Computed values

## diamond cubic Si (Fd-3m)
Stillinger-Weber (force field) results
transverse sound velocity vt of the polycrystalline aggregate: 4.535 km s⁻¹
Debye temperature ΘD from the average sound velocity: 555.1 K
expt.: transverse speed of sound 5.33 km/s, Debye temperature 640 K